Calculated properties

Crystal  Space group  System  Theory  Remark  Result  experiment
fluorite-type CoSi2  Fm-3m  (110) surface, 7.5 Å film  GGA-PBEsol  -  DOS near E_F (about ±0.2 eV) 0.627 states/eV per atom  -
HfWTe8(100)  P422, No. 89  13.2-Å-thick slab  GGA-PBE  -  DOS near E_F (about ±0.2 eV) 0.568 states/eV per atom  -
TiCoSi4(010)  Amm2, No. 38  3.5-Å-thick slab  LDA  -  DOS near E_F (about ±0.2 eV) 0.758 states/eV per atom  -
Ni3Sn4(001)  C2/m, No. 12  5.0-Å-thick slab  LDA  -  DOS near E_F (about ±0.2 eV) 0.695 states/eV per atom  -
HfVSe4  P2/m, No. 10  -  LDA  -  DOS near E_F (about ±0.2 eV) 0.575 states/eV per atom; spin polarisation near the Fermi level 50.20 %; maximum local spin moment 0.966 Bohr magnetons  -
IrCo2Ni  P21/m  (100) surface, 10.3 Å film  GGA-PBE  -  DOS near E_F (about ±0.2 eV) 1.244 states/eV per atom; spin polarisation near the Fermi level -41.12 %; maximum local spin moment 2.022 Bohr magnetons  -
Mn2Ru3(001)  Immm, No. 71  19.9-Å-thick slab  GGA-PBE  not the ground state  DOS near E_F (about ±0.2 eV) 1.233 states/eV per atom; spin polarisation near the Fermi level 8.39 %; maximum local spin moment 2.098 Bohr magnetons  -
CuSnO2  P4mm, No. 99  2D sheet, 3 layers thick  LDA  doubtful  DOS near E_F (about ±0.2 eV) 0.503 states/eV per atom  -
PtTe  R-3m, No. 166  2D sheet, 4 layers thick  r²SCAN  -  DOS near E_F (about ±0.2 eV) 0.454 states/eV per atom  -
NbWS3Se  Cm, No. 8  2D sheet, number of layers: 1  PBE+D3(BJ)  -  DOS near E_F (about ±0.2 eV) 0.471 states/eV per atom  -
Ti  P6/mmm  (10-10) surface, 18.5 Å film  GGA-PBEsol  -  DOS near E_F (about ±0.2 eV) 1.153 states/eV per atom  -
V2MoRu  Fm-3m  (110) surface, 6.4 Å film  GGA-PBEsol  -  DOS near E_F (about ±0.2 eV) 0.827 states/eV per atom  -
B2 FeCo  Pm-3m  -  GGA-PBEsol  -  DOS near E_F (about ±0.2 eV) 0.783 states/eV per atom; mean magnitude of the group velocity on the Fermi surface 3.744 10⁵ m/s; spin polarisation near the Fermi level -59.56 %; maximum local spin moment 2.742 Bohr magnetons  ordered moment = 3 μB (B2, for Fe, ordered alloy, approximate value, polarised neutron diffraction)
alpha-Ta2C(10-10)  P-3m1, No. 164  13.4-Å-thick slab  SCAN  -  DOS near E_F (about ±0.2 eV) 0.562 states/eV per atom  -
TiTaGe2Si2  F222  -  GGA-PBEsol  -  DOS near E_F (about ±0.2 eV) 0.290 states/eV per atom  -
α-Zr(0001)  -  10.2-Å-thick slab  PBEsol+SOC  -  DOS near E_F (about ±0.2 eV) 1.558 states/eV per atom  -
TaB  Cmcm  (001) surface, 7.9 Å film  r²SCAN  -  DOS near E_F (about ±0.2 eV) 0.218 states/eV per atom  -
Ag2In  R3m  (11-20) surface, 7.6 Å film  LDA  doubtful  DOS near E_F (about ±0.2 eV) 0.297 states/eV per atom  -
MnCo3(110)  Pmmm, No. 47  8.1-Å-thick slab  GGA-PBEsol  -  DOS near E_F (about ±0.2 eV) 1.425 states/eV per atom; spin polarisation near the Fermi level -23.64 %; maximum local spin moment 3.533 Bohr magnetons  -
WSi2  -  (110) film, about 11 Å thick, with Mo for the outermost W  GGA-PBEsol  -  DOS near E_F (about ±0.2 eV) 0.432 states/eV per atom  -
HfZr(11-20)  P-6m2, No. 187  11.1-Å-thick slab  GGA-PBE  -  DOS near E_F (about ±0.2 eV) 0.990 states/eV per atom  -
Mo2N(10-10)  P63/mmc, No. 194  7.5-Å-thick slab  GGA-PBE  -  DOS near E_F (about ±0.2 eV) 0.683 states/eV per atom  -
Mo2As2O(0001)  R-3m, No. 166  6.3-Å-thick slab  r²SCAN  -  DOS near E_F (about ±0.2 eV) 0.963 states/eV per atom  -
SrPd2Ge2(100)  I4/mmm, No. 139  4.4-Å-thick slab  r²SCAN  -  DOS near E_F (about ±0.2 eV) 0.602 states/eV per atom  -